DFT results

According to DFT (r2SCAN), the (001) surface of GdCdIn2 (space group Cmcm) has a workfunction of 3.69 eV.